Relaxed structures from a DFT study of the etch step SOCl2(g) → Cl (on 2 Ga) + SOCl (on 1 Ga and 1 O) (SOCl2 breaking its S-Cl bond) on bare β-Ga2O3(010)

They can include metastable forms, forms that only their symmetry keeps from distorting, and reference structures, such as a clean host or a free molecule. Many lattices were held, and may come from another functional. Learned potentials proposed many of the starting structures, and made any amorphous part.

A slab (2 Cl, 48 Ga, 73 O and 1 S atoms), relaxed in r2SCAN+rVV10 with the first 40 atoms held:
124
Lattice="11.595 0 0 -2.9132 11.8541 0 0 0 25" pbc="T T F"
O 1.456 0.069 6.014
O 7.253 0.069 6.014
O 1.499 3.641 6.036
O 7.296 3.641 6.036
O 4.134 3.983 6
O 9.931 3.983 6
O -1.263 7.878 6.001
O 4.535 7.878 6.001
O 1.372 8.219 6.035
O 7.17 8.219 6.035
O 1.416 11.791 6.014
O 7.213 11.791 6.014
Ga 1.415 1.8 6.404
Ga 7.213 1.8 6.404
Ga -0.049 4.481 6.366
Ga 5.748 4.481 6.366
Ga 2.92 7.38 6.366
Ga 8.718 7.38 6.366
Ga 1.456 10.06 6.404
Ga 7.253 10.06 6.404
Ga 4.34 0.983 7.488
Ga 10.137 0.983 7.488
Ga 3.006 4.064 7.471
Ga 8.803 4.064 7.471
Ga -0.135 7.796 7.471
Ga 5.663 7.796 7.471
Ga -1.469 10.877 7.488
Ga 4.329 10.877 7.488
O 0.099 5.854 7.574
O 5.896 5.854 7.574
O 2.772 6.006 7.574
O 8.57 6.006 7.574
O 0.068 2.008 7.723
O 5.866 2.008 7.723
O 2.818 2.07 7.684
O 8.616 2.07 7.684
O 0.053 9.79 7.684
O 5.85 9.79 7.684
O 2.803 9.852 7.723
O 8.6 9.852 7.723
O 4.294 0.016 9.115
O 10.088 0.009 9.097
O 1.561 3.873 9.128
O 7.361 3.879 9.128
O 4.183 4.064 9.059
O 9.982 4.063 9.066
O -1.321 7.798 9.063
O 4.481 7.808 9.059
O 1.299 7.987 9.128
O 7.105 7.988 9.13
O -1.414 11.849 9.098
O 4.372 11.842 9.113
Ga 7.123 1.9 9.25
Ga 0.006 4.917 9.2
Ga 5.801 4.919 9.2
Ga 8.655 6.935 9.202
Ga 2.864 6.953 9.191
Ga 1.547 9.963 9.238
Ga 7.34 9.958 9.25
Ga 1.327 1.903 9.253
Ga 10.116 1.012 10.62
Ga 2.999 4.024 10.558
Ga 8.795 4.018 10.564
Ga -0.141 7.823 10.555
Ga 5.662 7.849 10.559
Ga -1.454 10.859 10.626
Ga 4.323 1.013 10.659
O 5.935 1.882 10.744
O 2.764 2.045 10.69
O 8.559 2.055 10.679
O 0.025 5.92 10.724
O 2.817 5.935 10.697
O 5.85 5.945 10.705
O 8.642 5.931 10.723
O 0.107 9.801 10.691
O 5.905 9.819 10.692
O 2.732 9.972 10.748
Ga 4.344 10.848 10.651
O 0.152 1.848 10.76
O 8.525 10.002 10.753
O 1.525 3.871 12.112
O 7.308 3.885 12.124
O 10.056 3.895 12.1
O 4.264 3.975 12.055
O -1.391 7.945 12.088
O 4.4 7.927 12.076
O 1.363 7.98 12.13
O 7.156 8.006 12.121
O 4.256 0.032 12.26
O 10.011 0.088 12.256
Ga 7.062 1.915 12.348
Ga -0.009 4.925 12.324
Ga 5.786 4.981 12.318
Ga 2.89 6.88 12.309
Ga 8.672 6.916 12.324
Ga 1.506 9.959 12.266
Ga 7.356 9.998 12.349
O -1.331 11.768 12.261
O 4.411 11.822 12.264
Ga 1.356 1.872 12.354
Ga 10.175 1.508 13.428
Ga 2.948 4.125 13.4
Ga 8.704 4.146 13.421
Ga -0.053 7.688 13.403
Ga 5.74 7.747 13.397
Ga -1.484 10.393 13.472
Ga 4.348 1.277 13.641
Ga 4.384 10.612 13.617
O 2.837 2.293 13.738
O 0.206 1.96 13.819
O 5.949 1.969 13.811
O 8.608 2.308 13.803
O 2.873 5.864 13.812
O 8.681 5.882 13.812
O -0.003 5.962 13.814
O 5.804 6.014 13.81
O 0.07 9.526 13.807
O 5.851 9.583 13.771
O 2.71 9.897 13.772
O 8.492 9.887 13.825
Cl 3.886 0.052 15.619
O 3.894 10.992 15.575
S 2.593 10.281 15.744
Cl 2.571 10.357 17.886

A slab (2 Cl, 48 Ga, 73 O and 1 S atoms), relaxed in r2SCAN+rVV10 with the first 40 atoms held:
124
Lattice="11.595 0 0 -2.9132 11.8541 0 0 0 25" pbc="T T F"
O 1.456 0.069 6.014
O 7.253 0.069 6.014
O 1.499 3.641 6.036
O 7.296 3.641 6.036
O 4.134 3.983 6
O 9.931 3.983 6
O -1.263 7.878 6.001
O 4.535 7.878 6.001
O 1.372 8.219 6.035
O 7.17 8.219 6.035
O 1.416 11.791 6.014
O 7.213 11.791 6.014
Ga 1.415 1.8 6.404
Ga 7.213 1.8 6.404
Ga -0.049 4.481 6.366
Ga 5.748 4.481 6.366
Ga 2.92 7.38 6.366
Ga 8.718 7.38 6.366
Ga 1.456 10.06 6.404
Ga 7.253 10.06 6.404
Ga 4.34 0.983 7.488
Ga 10.137 0.983 7.488
Ga 3.006 4.064 7.471
Ga 8.803 4.064 7.471
Ga -0.135 7.796 7.471
Ga 5.663 7.796 7.471
Ga -1.469 10.877 7.488
Ga 4.329 10.877 7.488
O 0.099 5.854 7.574
O 5.896 5.854 7.574
O 2.772 6.006 7.574
O 8.57 6.006 7.574
O 0.068 2.008 7.723
O 5.866 2.008 7.723
O 2.818 2.07 7.684
O 8.616 2.07 7.684
O 0.053 9.79 7.684
O 5.85 9.79 7.684
O 2.803 9.852 7.723
O 8.6 9.852 7.723
O -1.333 7.79 9.047
O 4.294 0.022 9.126
O 10.088 0.007 9.099
O 1.574 3.87 9.112
O 7.355 3.877 9.146
O 4.197 4.076 9.052
O 9.986 4.059 9.057
O 4.48 7.807 9.051
O 1.293 7.986 9.113
O 7.121 7.991 9.144
O -1.413 11.839 9.115
O 4.351 11.847 9.112
Ga 0.016 4.898 9.187
Ga 5.809 4.937 9.21
Ga 8.653 6.917 9.21
Ga 2.862 6.959 9.181
Ga 1.533 9.969 9.212
Ga 1.33 1.892 9.251
Ga 7.116 1.9 9.267
Ga 7.339 9.962 9.271
Ga 3.011 4.036 10.541
Ga -0.147 7.797 10.52
Ga 5.663 7.886 10.548
Ga 10.108 0.987 10.634
Ga 8.814 3.988 10.556
O 5.879 9.812 10.634
Ga 4.336 10.825 10.63
Ga 4.31 1.007 10.684
O 2.772 2.063 10.674
O 8.569 2.054 10.665
O 0.024 5.902 10.704
O 8.634 5.895 10.729
O 2.846 5.952 10.688
O 5.875 5.986 10.709
O 0.089 9.797 10.655
O 2.716 9.965 10.742
Ga -1.448 10.887 10.684
O 0.138 1.851 10.754
O 5.918 1.882 10.768
O 8.528 10.045 10.787
O 4.279 4.02 12.035
O -1.371 7.894 12.035
O 1.518 3.912 12.069
O 10.041 3.878 12.122
O 1.399 7.97 12.084
O 4.445 7.968 12.099
O 7.25 3.86 12.181
O 7.248 8.06 12.177
Ga 1.407 9.94 12.157
O 4.375 11.847 12.234
O 10.006 0.08 12.306
Ga 1.346 1.927 12.335
Ga -0.025 4.936 12.321
Ga 5.783 5.036 12.324
Ga 2.933 6.904 12.293
Ga 8.7 6.888 12.327
O -1.29 11.849 12.275
O 1.371 11.85 12.286
Ga 6.932 1.93 12.42
Ga 7.619 10.013 12.495
Ga 10.166 1.572 13.404
Ga 8.672 4.131 13.432
Ga 2.946 4.169 13.358
Ga -0.049 7.707 13.351
Ga 5.798 7.802 13.406
Ga 4.701 10.804 13.634
Ga 4.209 1.195 13.742
O 2.818 2.364 13.66
O 0.194 9.532 13.68
O 0.191 2.031 13.805
O 8.56 2.288 13.819
O 2.885 5.894 13.797
O 8.688 5.864 13.822
O 0.003 5.988 13.801
O 5.824 6.065 13.818
O 6.04 9.641 13.785
O 2.926 9.793 13.796
Ga -1.228 10.745 13.78
O 5.855 1.813 13.914
O 8.774 9.996 13.926
S 2.888 9.955 15.329
Cl 2.975 0.027 15.387
O 3.972 11.001 15.479
Cl 3.801 8.158 15.9

A slab (2 Cl, 48 Ga, 73 O and 1 S atoms), relaxed in r2SCAN+rVV10 with the first 40 atoms held:
124
Lattice="11.595 0 0 -2.9132 11.8541 0 0 0 25" pbc="T T F"
O 1.456 0.069 6.014
O 7.253 0.069 6.014
O 1.499 3.641 6.036
O 7.296 3.641 6.036
O 4.134 3.983 6
O 9.931 3.983 6
O -1.263 7.878 6.001
O 4.535 7.878 6.001
O 1.372 8.219 6.035
O 7.17 8.219 6.035
O 1.416 11.791 6.014
O 7.213 11.791 6.014
Ga 1.415 1.8 6.404
Ga 7.213 1.8 6.404
Ga -0.049 4.481 6.366
Ga 5.748 4.481 6.366
Ga 2.92 7.38 6.366
Ga 8.718 7.38 6.366
Ga 1.456 10.06 6.404
Ga 7.253 10.06 6.404
Ga 4.34 0.983 7.488
Ga 10.137 0.983 7.488
Ga 3.006 4.064 7.471
Ga 8.803 4.064 7.471
Ga -0.135 7.796 7.471
Ga 5.663 7.796 7.471
Ga -1.469 10.877 7.488
Ga 4.329 10.877 7.488
O 0.099 5.854 7.574
O 5.896 5.854 7.574
O 2.772 6.006 7.574
O 8.57 6.006 7.574
O 0.068 2.008 7.723
O 5.866 2.008 7.723
O 2.818 2.07 7.684
O 8.616 2.07 7.684
O 0.053 9.79 7.684
O 5.85 9.79 7.684
O 2.803 9.852 7.723
O 8.6 9.852 7.723
O 4.297 0.015 9.113
O 7.293 0.006 9.085
O 10.091 0.001 9.095
O 1.562 3.882 9.128
O 7.354 3.882 9.137
O 4.183 4.073 9.063
O 9.981 4.065 9.065
O -1.32 7.791 9.064
O 4.484 7.802 9.07
O 1.3 7.983 9.127
O 7.107 7.981 9.134
O -1.417 11.85 9.099
Ga 0.004 4.921 9.201
Ga 5.799 4.93 9.205
Ga 2.862 6.949 9.198
Ga 8.658 6.928 9.204
Ga 1.541 9.961 9.246
Ga 1.327 1.906 9.255
Ga 7.117 1.912 9.257
Ga 7.349 9.951 9.25
Ga 10.12 1.005 10.618
Ga 2.995 4.03 10.56
Ga 8.8 4.001 10.565
Ga -0.137 7.827 10.557
Ga 5.667 7.851 10.568
Ga -1.445 10.856 10.626
Ga 4.343 10.853 10.592
Ga 4.315 1.019 10.653
O 8.565 2.044 10.673
O 2.759 2.054 10.678
O 0.034 5.923 10.725
O 2.842 5.949 10.719
O 5.835 5.947 10.725
O 8.63 5.914 10.721
O 0.106 9.797 10.688
O 5.904 9.808 10.686
O 2.738 9.965 10.745
O 0.146 1.858 10.758
O 5.945 1.854 10.761
O 8.533 9.99 10.753
O 7.298 3.841 12.135
O 1.518 3.873 12.117
O 4.263 3.945 12.055
O 10.056 3.904 12.097
O -1.389 7.93 12.085
O 1.37 7.988 12.14
O 4.405 7.987 12.136
O 7.17 7.994 12.127
O 4.223 0.035 12.239
O 10.023 0.064 12.245
O 4.436 11.752 12.232
Ga -0.011 4.936 12.331
Ga 5.789 4.942 12.316
Ga 2.896 6.898 12.336
Ga 8.688 6.892 12.322
Ga 1.525 9.973 12.314
O -1.355 11.782 12.255
Ga 1.335 1.88 12.357
Ga 7.054 1.85 12.383
Ga 7.379 9.985 12.352
Ga 10.163 1.455 13.444
Ga 2.947 4.11 13.399
Ga 8.702 4.118 13.414
Ga -0.049 7.706 13.408
Ga 5.791 7.701 13.425
Ga 4.323 10.306 13.356
Ga -1.49 10.421 13.479
Ga 4.312 1.246 13.644
O 2.82 2.281 13.741
O 5.941 1.88 13.85
O 0.182 1.959 13.823
O 8.601 2.277 13.797
O 2.887 5.848 13.814
O 8.669 5.857 13.81
O -0.004 5.977 13.819
O 5.803 5.97 13.813
O 0.051 9.544 13.79
O 5.872 9.539 13.826
O 2.676 9.932 13.832
O 8.492 9.897 13.841
O 4.01 0.048 15.236
S 2.281 11.286 15.888
Cl 1.592 9.556 16.701
Cl 5.337 0.538 17.652

A slab (2 Cl, 48 Ga, 73 O and 1 S atoms), relaxed in r2SCAN+rVV10 with the first 40 atoms held:
124
Lattice="11.595 0 0 -2.9132 11.8541 0 0 0 25" pbc="T T F"
O 1.456 0.069 6.014
O 7.253 0.069 6.014
O 1.499 3.641 6.036
O 7.296 3.641 6.036
O 4.134 3.983 6
O 9.931 3.983 6
O -1.263 7.878 6.001
O 4.535 7.878 6.001
O 1.372 8.219 6.035
O 7.17 8.219 6.035
O 1.416 11.791 6.014
O 7.213 11.791 6.014
Ga 1.415 1.8 6.404
Ga 7.213 1.8 6.404
Ga -0.049 4.481 6.366
Ga 5.748 4.481 6.366
Ga 2.92 7.38 6.366
Ga 8.718 7.38 6.366
Ga 1.456 10.06 6.404
Ga 7.253 10.06 6.404
Ga 4.34 0.983 7.488
Ga 10.137 0.983 7.488
Ga 3.006 4.064 7.471
Ga 8.803 4.064 7.471
Ga -0.135 7.796 7.471
Ga 5.663 7.796 7.471
Ga -1.469 10.877 7.488
Ga 4.329 10.877 7.488
O 0.099 5.854 7.574
O 5.896 5.854 7.574
O 2.772 6.006 7.574
O 8.57 6.006 7.574
O 0.068 2.008 7.723
O 5.866 2.008 7.723
O 2.818 2.07 7.684
O 8.616 2.07 7.684
O 0.053 9.79 7.684
O 5.85 9.79 7.684
O 2.803 9.852 7.723
O 8.6 9.852 7.723
O 1.494 -0.001 9.095
O 4.295 0.004 9.098
O 10.094 0.009 9.099
O 1.574 3.883 9.122
O 7.359 3.88 9.134
O 4.193 4.075 9.063
O 9.973 4.06 9.072
O -1.302 7.796 9.08
O 4.484 7.789 9.069
O 1.311 7.977 9.149
O 7.102 7.982 9.129
O 4.373 11.851 9.099
Ga 1.34 1.909 9.243
Ga 0.002 4.905 9.178
Ga 5.811 4.932 9.206
Ga 2.865 6.932 9.209
Ga 8.667 6.951 9.193
Ga 7.125 1.906 9.253
Ga 1.545 9.947 9.257
Ga 7.335 9.954 9.252
Ga 4.341 1.011 10.619
Ga 10.13 1.028 10.611
Ga 3.026 4.027 10.564
Ga 8.781 4.026 10.582
Ga -0.124 7.831 10.598
Ga 5.657 7.841 10.573
Ga -1.449 10.83 10.603
Ga 4.336 10.849 10.623
O 0.148 1.903 10.737
O 2.783 2.054 10.673
O 8.564 2.051 10.679
O 0.049 5.916 10.696
O 2.837 5.936 10.739
O 5.847 5.933 10.731
O 8.642 5.939 10.708
O 0.108 9.797 10.686
O 5.898 9.811 10.683
O 5.954 1.875 10.761
O 2.72 9.982 10.767
O 8.527 9.975 10.751
O 1.563 3.849 12.105
O 4.294 3.927 12.09
O 10.057 3.896 12.089
O -1.381 7.915 12.125
O 4.391 7.941 12.103
O 7.14 8.011 12.125
O 4.239 0.082 12.243
O 10.051 0.088 12.234
O 7.352 3.875 12.153
Ga 0.01 4.867 12.221
O 1.321 7.974 12.207
O -1.355 11.807 12.201
O 4.45 11.787 12.244
Ga 1.354 1.872 12.315
Ga 5.827 4.952 12.341
Ga 8.659 6.921 12.302
Ga 7.346 10 12.347
Ga 7.156 1.882 12.358
Ga 2.866 6.909 12.355
Ga 1.537 9.99 12.369
Ga 2.964 4.125 13.413
Ga 5.744 7.732 13.421
Ga 4.411 1.443 13.463
Ga 10.204 1.462 13.452
Ga 8.781 4.143 13.488
Ga -0.111 7.769 13.515
Ga 4.294 10.423 13.466
Ga -1.513 10.487 13.461
O 0.017 5.925 13.705
O 0.051 9.661 13.741
O 0.233 1.968 13.805
O 6.019 1.961 13.836
O 2.856 2.29 13.792
O 8.638 2.273 13.773
O 2.826 5.849 13.838
O 8.621 5.902 13.78
O 5.754 5.997 13.823
O 5.848 9.576 13.791
O 2.683 9.91 13.841
O 8.48 9.94 13.829
O 10.23 4.323 15.224
S -0.315 5.228 15.665
Cl -0.949 7.423 15.8
Cl -0.556 5.005 17.783

A slab (2 Cl, 48 Ga, 73 O and 1 S atoms), relaxed in r2SCAN+rVV10 with the first 40 atoms held:
124
Lattice="11.595 0 0 -2.9132 11.8541 0 0 0 25" pbc="T T F"
O 1.456 0.069 6.014
O 7.253 0.069 6.014
O 1.499 3.641 6.036
O 7.296 3.641 6.036
O 4.134 3.983 6
O 9.931 3.983 6
O -1.263 7.878 6.001
O 4.535 7.878 6.001
O 1.372 8.219 6.035
O 7.17 8.219 6.035
O 1.416 11.791 6.014
O 7.213 11.791 6.014
Ga 1.415 1.8 6.404
Ga 7.213 1.8 6.404
Ga -0.049 4.481 6.366
Ga 5.748 4.481 6.366
Ga 2.92 7.38 6.366
Ga 8.718 7.38 6.366
Ga 1.456 10.06 6.404
Ga 7.253 10.06 6.404
Ga 4.34 0.983 7.488
Ga 10.137 0.983 7.488
Ga 3.006 4.064 7.471
Ga 8.803 4.064 7.471
Ga -0.135 7.796 7.471
Ga 5.663 7.796 7.471
Ga -1.469 10.877 7.488
Ga 4.329 10.877 7.488
O 0.099 5.854 7.574
O 5.896 5.854 7.574
O 2.772 6.006 7.574
O 8.57 6.006 7.574
O 0.068 2.008 7.723
O 5.866 2.008 7.723
O 2.818 2.07 7.684
O 8.616 2.07 7.684
O 0.053 9.79 7.684
O 5.85 9.79 7.684
O 2.803 9.852 7.723
O 8.6 9.852 7.723
O 4.296 0.004 9.097
O 7.289 0.006 9.091
O 10.09 0.004 9.095
O 1.565 3.882 9.129
O 7.369 3.888 9.122
O 4.182 4.066 9.064
O 9.986 4.072 9.068
O -1.31 7.791 9.069
O 4.495 7.792 9.087
O 1.313 7.976 9.137
O 7.108 7.979 9.147
O -1.418 11.847 9.099
Ga 1.329 1.902 9.245
Ga 7.133 1.916 9.244
Ga 0.009 4.926 9.202
Ga 5.804 4.919 9.186
Ga 2.875 6.937 9.211
Ga 8.663 6.938 9.206
Ga 1.55 9.949 9.256
Ga 7.34 9.947 9.256
Ga 4.331 1.025 10.607
Ga 10.123 1.017 10.61
Ga 2.992 4.022 10.559
Ga 8.811 4.032 10.572
Ga -0.128 7.833 10.569
Ga 5.674 7.842 10.61
Ga -1.448 10.834 10.616
Ga 4.352 10.853 10.609
O 0.147 1.875 10.742
O 5.938 1.906 10.735
O 2.761 2.048 10.678
O 8.57 2.061 10.67
O 0.045 5.926 10.726
O 2.846 5.933 10.739
O 5.837 5.926 10.702
O 8.639 5.943 10.735
O 0.115 9.798 10.687
O 5.901 9.809 10.679
O 2.74 9.983 10.756
O 8.522 9.988 10.761
O 1.517 3.862 12.126
O 4.255 3.889 12.077
O 7.345 3.87 12.108
O 10.067 3.911 12.104
O -1.374 7.935 12.103
O 4.246 0.08 12.228
O 10.039 0.104 12.239
O 4.435 7.916 12.161
O 1.391 7.996 12.152
O 7.143 8 12.183
O -1.342 11.777 12.237
O 4.432 11.833 12.209
Ga 1.321 1.857 12.331
Ga 7.128 1.897 12.327
Ga -0.011 4.948 12.333
Ga 5.787 4.9 12.251
Ga 8.673 6.926 12.344
Ga 2.902 6.896 12.356
Ga 1.571 9.988 12.355
Ga 7.348 10.013 12.366
Ga 4.391 1.446 13.442
Ga 10.182 1.482 13.449
Ga 2.906 4.102 13.411
Ga 8.72 4.15 13.436
Ga -0.027 7.724 13.423
Ga 5.748 7.777 13.531
Ga -1.486 10.41 13.462
Ga 4.301 10.493 13.459
O 5.92 5.952 13.712
O 5.875 9.693 13.71
O 0.21 1.964 13.82
O 5.988 2.021 13.804
O 2.831 2.27 13.794
O 8.622 2.306 13.799
O 2.981 5.832 13.839
O 8.747 5.883 13.828
O 0.087 5.989 13.814
O 0.07 9.57 13.79
O 8.497 9.905 13.834
O 2.694 9.973 13.843
S 5.247 5.326 15.791
Cl 5.12 7.628 15.863
O 6.573 4.943 16.164
Cl 4.115 5.11 17.586
